Calculated properties

At the r²SCAN level, YScC [P2/m, #10] (+1.6% strain applied along the [010] axis) shows a maximum distance from Sc to its first-shell neighbors of 2.336 Å and an average strain perpendicular to the loading direction of -0.376 %.
According to r²SCAN, Sc4PAsBi2 [P2/m, #10] (pressure: 0.5 GPa) has a maximum distance from Sc to its first-shell neighbors of 2.994 Å and a ΔV/V_0 of -0.617 %.
According to r²SCAN, ordered Sc0.75Al0.25N [Cmmm, #65] (biaxially strained by -0.5% in the (001) plane) has a maximum distance from Sc to its first-shell neighbors of 2.259 Å and a relative change in the (001) interplanar spacing of 0.234 %.
According to r²SCAN, Y2ZrScP2 [Immm, #71] (biaxially strained by -1.6% in the (001) plane) has a maximum distance from Sc to its first-shell neighbors of 2.831 Å and a relative change in the (001) interplanar spacing of 0.965 %.